Computed values

[PBEsol] FeGe3Pd2 [Pnma]: mass density = 9.10 g cm⁻³, ΔE vs. competing phases = 30 meV atom⁻¹, electronic density of states at the Fermi level N(E_F) = 0.42 per eV per atom